{"compound": "SmCo2Si2", "space_group": "I4/mmm", "method": "r2SCAN", "Fermi-level DOS projected onto Sm 5d orbitals (per eV per Sm atom)": 0.49, "Fermi-level DOS projected onto Co 3d orbitals (per eV per Co atom)": 0.62, "Fermi-level DOS projected onto Si 3p orbitals (per eV per Si atom)": 0.18}
{"compound": "Ta2Pd3Pt2", "space_group": "C2/m", "method": "r2SCAN", "Fermi-level DOS projected onto Ta 5d orbitals (per eV per Ta atom)": 0.76, "Fermi-level DOS projected onto Pd 4d orbitals (per eV per Pd atom)": 0.19, "Fermi-level DOS projected onto Pt 5d orbitals (per eV per Pt atom)": 0.21}
{"compound": "ordered Mg₀.₅Zn₀.₅ZrRh₂", "space_group": "R3̄m", "method": "r2SCAN", "Fermi-level DOS projected onto Zr 4d orbitals (per eV per Zr atom)": 0.31, "Fermi-level DOS projected onto Rh 4d orbitals (per eV per Rh atom)": 0.15, "Fermi-level DOS projected onto Zn 3d orbitals (per eV per Zn atom)": 0.004}
{"compound": "Ca₂Pt₄Ga₃As", "space_group": "P4̄m2", "method": "r2SCAN", "Fermi-level DOS projected onto Ca 3d orbitals (per eV per Ca atom)": 0.28, "Fermi-level DOS projected onto Pt 5d orbitals (per eV per Pt atom)": 0.17, "Fermi-level DOS projected onto Ga 4s orbitals (per eV per Ga atom)": 0.051, "Fermi-level DOS projected onto Ga 4p orbitals (per eV per Ga atom)": 0.35, "Fermi-level DOS projected onto As 4s orbitals (per eV per As atom)": 0.020, "Fermi-level DOS projected onto As 4p orbitals (per eV per As atom)": 0.20}
{"compound": "NiIr₂S₄", "space_group": "Fd3̄m", "method": "r2SCAN", "Fermi-level DOS projected onto Ni 3d orbitals (per eV per Ni atom)": 1.10, "Fermi-level DOS projected onto Ir 5d orbitals (per eV per Ir atom)": 0.41, "Fermi-level DOS projected onto S 3p orbitals (per eV per S atom)": 0.24}
{"compound": "CaLa₆Mg₂", "space_group": "C2/m", "method": "r2SCAN", "Fermi-level DOS projected onto Ca 3d orbitals (per eV per Ca atom)": 0.48, "Fermi-level DOS projected onto La 5d orbitals (per eV per La atom)": 0.89, "Fermi-level DOS projected onto La 4f orbitals (per eV per La atom)": 0.10}
{"compound": "BaRhPt₂In₄", "space_group": "R3̄m", "method": "r2SCAN", "Fermi-level DOS projected onto Ba 5d orbitals (per eV per Ba atom)": 0.44, "Fermi-level DOS projected onto Rh 4d orbitals (per eV per Rh atom)": 0.66, "Fermi-level DOS projected onto Pt 5d orbitals (per eV per Pt atom)": 0.32, "Fermi-level DOS projected onto In 5s orbitals (per eV per In atom)": 0.082, "Fermi-level DOS projected onto In 5p orbitals (per eV per In atom)": 0.36}
{"compound": "Zr₅O₂", "space_group": "C2/c", "method": "r2SCAN", "Fermi-level DOS projected onto Zr 4d orbitals (per eV per Zr atom)": 0.42, "Fermi-level DOS projected onto O 2p orbitals (per eV per O atom)": 0.029}
{"compound": "MnPt₁₂Al₃", "space_group": "P4/mmm", "method": "r2SCAN", "Fermi-level DOS projected onto Mn 3d orbitals (per eV per Mn atom)": 0.32, "Fermi-level DOS projected onto Pt 5d orbitals (per eV per Pt atom)": 0.81, "Fermi-level DOS projected onto Al 3p orbitals (per eV per Al atom)": 0.095}
{"compound": "CaEuPd₄Tl₂", "space_group": "P6̄m2", "method": "r2SCAN", "Fermi-level DOS projected onto Ca 3d orbitals (per eV per Ca atom)": 0.23, "Fermi-level DOS projected onto Eu 5d orbitals (per eV per Eu atom)": 0.44, "Fermi-level DOS projected onto Eu 4f orbitals (per eV per Eu atom)": 1.14, "Fermi-level DOS projected onto Pd 4d orbitals (per eV per Pd atom)": 0.17, "Fermi-level DOS projected onto Tl 6s orbitals (per eV per Tl atom)": 0.058, "Fermi-level DOS projected onto Tl 6p orbitals (per eV per Tl atom)": 0.56}
{"compound": "La₄SiBiSe₂", "space_group": "P2/m", "method": "r2SCAN+rVV10", "Fermi-level DOS projected onto La 5d orbitals (per eV per La atom)": 0.44, "Fermi-level DOS projected onto La 4f orbitals (per eV per La atom)": 0.067, "Fermi-level DOS projected onto Si 3p orbitals (per eV per Si atom)": 0.12, "Fermi-level DOS projected onto Bi 6s orbitals (per eV per Bi atom)": 0.001, "Fermi-level DOS projected onto Bi 6p orbitals (per eV per Bi atom)": 0.085, "Fermi-level DOS projected onto Se 4p orbitals (per eV per Se atom)": 0.047}
{"compound": "ZrW₂B₄", "space_group": "Immm", "method": "r2SCAN", "Fermi-level DOS projected onto Zr 4d orbitals (per eV per Zr atom)": 0.39, "Fermi-level DOS projected onto W 5d orbitals (per eV per W atom)": 0.57, "Fermi-level DOS projected onto B 2p orbitals (per eV per B atom)": 0.088}
{"compound": "Ca₂Rh₃CuSb₄", "space_group": "P4̄m2", "method": "r2SCAN", "Fermi-level DOS projected onto Ca 3d orbitals (per eV per Ca atom)": 0.31, "Fermi-level DOS projected onto Rh 4d orbitals (per eV per Rh atom)": 0.61, "Fermi-level DOS projected onto Cu 3d orbitals (per eV per Cu atom)": 0.14, "Fermi-level DOS projected onto Sb 5s orbitals (per eV per Sb atom)": 0.059, "Fermi-level DOS projected onto Sb 5p orbitals (per eV per Sb atom)": 0.40}
{"compound": "Mg2Cu3Al", "space_group": "P63/mmc", "method": "r2SCAN", "Fermi-level DOS projected onto Cu 3d orbitals (per eV per Cu atom)": 0.082, "Fermi-level DOS projected onto Al 3p orbitals (per eV per Al atom)": 0.61}
{"compound": "SrAl2Si2", "space_group": "Pnma", "method": "r2SCAN", "Fermi-level DOS projected onto Sr 4d orbitals (per eV per Sr atom)": 0.035, "Fermi-level DOS projected onto Al 3p orbitals (per eV per Al atom)": 0.015, "Fermi-level DOS projected onto Si 3p orbitals (per eV per Si atom)": 0.090}
{"compound": "La12Fe6In", "space_group": "Im-3", "method": "r2SCAN", "Fermi-level DOS projected onto La 5d orbitals (per eV per La atom)": 0.87, "Fermi-level DOS projected onto La 4f orbitals (per eV per La atom)": 0.094, "Fermi-level DOS projected onto Fe 3d orbitals (per eV per Fe atom)": 0.66, "Fermi-level DOS projected onto In 5s orbitals (per eV per In atom)": 0.039, "Fermi-level DOS projected onto In 5p orbitals (per eV per In atom)": 0.38}